First-principles data

crystal	symmetry	case	method	remark	conduction-band effective mass [m0]
monoclinic W₂S₃Se	Cm	2D form, 3 monolayers	GGA-PBEsol	doubtful	0.52
orthorhombic Cu₂SO₄	Fddd	-	r2SCAN+D3(BJ)	-	0.82
2H-WSSe	P6₃mc	2D form, 3 monolayers	GGA-PBE	doubtful: the gap is so narrow that the bands may be inverted	0.59
cubic K₂MgZnF₆	Fm3̄m	-	PBE+D3(BJ)	-	0.53
BaSr2Ti3O9	P-3m1	-	GGA-PBE	-	0.59
InAl2P2As	Imm2	-	GGA-PBEsol	doubtful	0.33
Zn2AsI	P3m1	-	GGA-PBEsol	doubtful: the gap is so narrow that the bands may be inverted	0.11
gamma-GaSe	R3m	2D form, 2 monolayers	rev-vdW-DF2	-	0.13
monoclinic WMo₃S₈	Cm	2D form, 2 monolayers	r2SCAN+rVV10	-	0.42
alpha-MoO₃	-	2D form, 2 monolayers	rev-vdW-DF2	-	0.61
monoclinic Zr₂SSe₃	Cm	2D form, 2 monolayers	revTPSS	doubtful	0.43
Cu2ClI	Pmc21	-	GGA-PBE	-	0.19
BN	P-6m2	-	MS2	-	0.81
sulvanite-type Cu3TaSe4	P-43m	-	rev-vdW-DF2	-	1.06
trigonal MgZnSe₂	P3m1	-	GLLB-SC	-	0.17
Mo2Se3Te	-	sheet	GGA-PBEsol	-	0.63